crystal; symmetry; system; method; result
Ge2ZrSnO6; Pm; -; DFT (r2SCAN); hole effective mass (harmonic mean over directions) 1.185 m0
C10H5ClSe3; P-1; -; HSE06+D3; volume 15 Å³/atom
C10H8N2; P21/c; at a pressure of 1.5 GPa; r2SCANh; calculated E_g^dir 3.932 eV
WRu4; I4/m; -; HSE12s; calculated energy band gap 0.0 eV
BaLaTi2O6; P4/mmm; at a pressure of 20 GPa; DFT (r2SCAN); volume 11 Å³/atom
C4H12F4O2Se2Sn2; P-1; -1.2% uniaxial strain along [100]; rVV10; "hole effective mass (harmonic mean over directions) 2.663 m0; strain energy 0.057 meV/atom; applied uniaxial stress (σ > 0 for tension) -0.133 GPa"
MgCdHg2Se4; P3m1; -3% biaxial strain parallel to (0001); SOGGA; volume 27 Å³/atom
RbVCl6; C2/m; -; vdW-DF-C09; heat of formation -1.6 eV atom⁻¹